First-principles data

(-111) surface of monoclinic HfO2, originally clean, then F-substituted (O replaced by 2 F, 3.1 per nm²), recoil ejection of Hf from the surface, kick along the outward normal to the Hf atom, which has 4 Hf-O and 3 Hf-F bonds to the surface and lies 1.78 Å below the highest atom, 1.31 nm² cell at 0 K, one trajectory after a recoil of 23.71 eV, the departing fragment being the kicked atoms with any ligands that hung on them, less any that have broken away by r2SCAN molecular dynamics => rise of the departing fragment (at 10.21 fs) 0.51 Å, rise of the departing fragment (at 21.79 fs) 1.05 Å, rise of the departing fragment (at 34.71 fs) 1.58 Å, rise of the departing fragment (at 46.87 fs) 2.02 Å, rise of the departing fragment (at 63.83 fs) 2.53 Å, rise of the departing fragment (at 85.08 fs) 3.02 Å
hydroxylated wurtzite ZnO(0001) (5.6 bridging OH nm⁻²), reaction OH* + H2S → SH* + H2O (surface group's replacement), lateral cell area of 1.08 nm² by HSE06-D3(BJ)//r2SCAN+rVV10 (remark: not checked against measurements; a barrierless path may exist; a higher saddle may lie on the way; other bonds change too; the polar slab has an unscreened field; the product isn't quite the equation's; the saddle covers only a later part of the step) => overall barrier (largest rise from any state to a later one, desorption included) 0.91 eV
zinc-blende GaAs [F-43m], vanadium (V, which isn't a vacancy) on Ga's site, charge -1, spin 3/2, about C3v symmetry, nucleus: Ga with 4 As at 2.44 to 2.47 Å, 3.98 Å from the atom with the most spin, mean of 6 alike by r2SCAN on HSE06 geometries (remark: the isotropic part lacks core polarization; in a test radical the isotropic part was over 25% off the all-electron value) => isotropic ⁶⁹Ga hyperfine coupling a 39.6 MHz, axial ⁶⁹Ga hyperfine coupling b (A∥ = a + 2b) 0.87 MHz
antipolar orthorhombic (Pbca) ZrO2 with Sr on 3.12% of the cation sites and Ta on 6.25% of the cation sites, stress-free, one quasi-random Zr29Ta2SrO64 cell by r²SCAN (remark: not checked against measurements) => energy relative to the polar Pca21 phase -10.5 meV per formula unit
alpha-quartz silicon dioxide, technetium-for-silicon substitution, charge 0, spin 1/2, about C2 symmetry, nucleus: O with 1 Si at 1.62 Å and 1 Tc at 1.86 Å, 1.86 Å from the atom with the most spin, mean of 2 alike by r2SCAN on HSE06 geometries (remark: the ground state is unsure) => quadrupole coupling eQVzz/h of ¹⁷O -4.90 MHz, net spin on the atom (in its Voronoi cell) 0.051 electrons
zincblende silicon carbide, cobalt-for-carbon substitution, 1×10²⁰ defects per cm³, +2 charge state, spin 1/2, Co relaxed to an interstitial-like position next to its vacated site, excluding scattering by free carriers by r2SCAN + T-matrix and Boltzmann transport (remark: this method missed its lab check on dopants that give free carriers; the defect's scattering is probably a little low; leaves out scattering by the defect's spin or reorientation; rough, as a distortion around the defect is nearly unstable) => mean phonon-defect scattering rate (2 THz) 9.9 ns⁻¹, mean phonon-defect scattering rate (3 THz) 33 ns⁻¹, mean phonon-defect scattering rate (4 THz) 230 ns⁻¹, mean phonon-defect scattering rate (6 THz) 180 ns⁻¹, mean phonon-defect scattering rate (8 THz) 180 ns⁻¹, mean phonon-defect scattering rate (12 THz) 150 ns⁻¹
amorphous Ga-Zn-O with Ga:Zn = 5:1, O atom (bonded to 3 Ga; 3.88 Å from the defect) at interstitial H (charge +1; as a hydroxyl; nearest metals Ga at 2.4 Å, Ga at 2.5 Å, Ga at 2.9 Å, Ga at 3.1 Å and Zn at 3.3 Å) by LAK on r2SCAN geometries (remark: such values missed their lab check; a learned potential made the glass; the sign means little, as η is near 1) => quadrupole coupling C_Q of ¹⁷O 4.49 MHz
the first transition state in the aqueous cleavage of the Si-O bond of Si(CH3)(OH)2-OH (a cluster model of a low-k organosilicate) by acid hydrolysis with H3O⁺, 3 further explicit waters, etchant at 1 mol/L, associative path; at this point: Si-O forms and H transfer by B3LYP-D4/C-PCM => Si-O distance (bond to the leaving group) 1.773 Å, magnitude of the imaginary frequency 277 cm-1, Si-O distance (forming bond) 2.273 Å, angle between the forming bond and the bond to the leaving group 175 degrees